formula	case	functional	remark	result
surface step CH3OH* + O* → CH3O* + OH* on an Ru(10-15) slab carrying 8.9 preadsorbed O atoms per nm²	cell cross-section 1.35 nm^2	harmonic transition-state theory on RPBE//rev-vdW-DF2	the layer rearranges into a higher form than its reference, and a lower one may exist; the search may have missed a lower arrangement of the layer	lg(k_rev/s⁻¹) at 300 °C, site-normalised, unit coverages 9.6
SiH4(ads) → SiH3(ads) + H(ads) on Mo(110) at a N(CH3)2 precoverage of 2.7 nm⁻²	cell cross-section 1.12 nm^2	harmonic transition-state theory on rev-vdW-DF2	this method missed its lab check on clean surfaces' barriers	lg(k_rev/s⁻¹) at 300 °C, site-normalised, unit coverages 8.5; log10 of the unblocked reaction probability per gas-surface encounter at 300 °C (no blocking by the layer) 0.0